Calculated properties

transition-state theory on optB88-vdW//r2SCAN+rVV10 (no better than guessing on published processes) run on bare Cu(111) versus amorphous Al2O3 with 7.2 OH per nm², initial uptake of tetraisopropoxohafnium with no inhibitor, precursor at 10 Pa (remark: r2SCAN+rVV10 missed its lab check on sticking probabilities; first steps on ideal surfaces, not a film's selectivity; one patch of a glass that a learned potential made; the slab has a lower form; this approach missed its lab check on selectivity; uptake on Al2O3 may be too high; uptake on Cu(111) may be too high) finished: log10 of the Cu(111)/Al2O3 uptake rate ratio at 250 °C = -0.1, log10 of the Cu(111)/Al2O3 uptake rate ratio at 350 °C = -0.8